| Compound | Space group | Functional | Result |
|---|---|---|---|
| Se5SiV2 | P-1, no. 2 | r²SCAN+rVV10 | signed distance to the hull of all other phases (positive above) 44 meV atom⁻¹; E_coh 4.30 eV/atom; DOS at the Fermi level 0.21 per eV per atom |
| MoAl | P-3m1 | the learned potential PET-MAD, at its own relaxed structure and not DFT's | volume after relaxation with a machine learning potential 15.09 Å^3/atom; MLFF-predicted E_form after MLFF relaxation -0.077 eV/atom; ML-potential decomposition energy (negative if stable, all structures relaxed with the same potential) 234 meV atom⁻¹ |
| silver iron bromide AgFeBr4 | P-42c, no. 112 | r²SCAN+U+rVV10 | V/N 31 Å^3/atom |
| Ru-Cu-Sn compound Ru2CuSn | Fm-3m, no. 225 | r²SCAN | crystal density 10.89 g/cm³; signed distance to the hull of all other phases (positive above) 205 meV atom⁻¹; E_coh 4.80 eV/atom; DOS at the Fermi level 1.00 per eV per atom |